Simulation summary

Task: estimate the r2SCAN result for a Rh-on-In substitution in cubic Al3InAs4 (space group P-43m, No. 215) (ordered phase of the alloy).
Answer: distance between Rh and its nearest neighbor As in the +2 charge state 2.40 angstrom, off-center displacement of Rh (charge state +2) 0.02 angstrom, distance between Rh and its nearest neighbor As in the +1 charge state 2.41 angstrom, off-center displacement of Rh (charge state +1) 0.06 angstrom, distance between Rh and its nearest neighbor As in the -1 charge state 2.46 angstrom and off-center displacement of Rh (charge state -1) 0.00 angstrom